DFT results

At the DFT-LDA level, magnesium- and vanadium-codoped wurtzite AlN, with 33.3% and 16.7% of cation sites occupied, respectively (stress-free, one quasi-random Al24Mg16V8N48 cell) (remark: the gap is narrow, which makes responses unsure) shows a longitudinal sound speed along c at open circuit of 8.06 km/s.
According to DFT (PBEsol), wurtzite Zn₀.₆₇Mg₀.₃₃O:Ce with 4.17% cation-site substitution and 4.17% of cation sites vacant for charge compensation (stress-free, one quasi-random Zn28Mg16Ce2O48 cell) (remark: not checked against measurements) has a longitudinal sound speed along c at open circuit of 5.57 km/s.
According to r2SCAN meta-GGA, AlN (wurtzite), In content 33.3% of cation sites ((0001) film at +3% biaxial strain, one quasi-random Al32In16N48 cell) (remark: not checked against measurements) has a longitudinal sound speed along c at open circuit of 7.95 km/s.
According to r2SCAN meta-GGA, zinc- and titanium-codoped wurtzite Al₀.₆₇Sc₀.₃₃N, with 8.33% and 8.33% of cation sites occupied, respectively (stress-free, one quasi-random Al24Sc16Ti4Zn4N48 cell) has a longitudinal sound speed along c at open circuit of 7.99 km/s.
According to r2SCAN+rVV10, wurtzite AlN with Sc on 8.33% of the cation sites ((0001) film at +2% biaxial strain, one quasi-random Al44Sc4N48 cell) (remark: not checked against measurements) has a longitudinal sound speed along c at open circuit of 10.06 km/s.
At the r2SCAN+rVV10 level, calcium- and niobium-codoped wurtzite GaN, with 16.7% and 8.33% of cation sites occupied, respectively (stress-free, one quasi-random Ga36Ca8Nb4N48 cell) (remark: not checked against measurements) shows a longitudinal sound speed along c at open circuit of 6.96 km/s.
At the r2SCAN meta-GGA level, ZnO (wurtzite), Ca content 8.33% of cation sites (stress-free, one quasi-random Zn44Ca4O48 cell) (remark: not checked against measurements) shows a longitudinal sound speed along c at open circuit of 6.22 km/s.
According to DFT-LDA, calcium- and tantalum-codoped wurtzite GaN, with 8.33% and 4.17% of cation sites occupied, respectively (stress-free, one quasi-random Ga42Ca4Ta2N48 cell) (remark: not checked against measurements) has a longitudinal sound speed along c at open circuit of 7.27 km/s.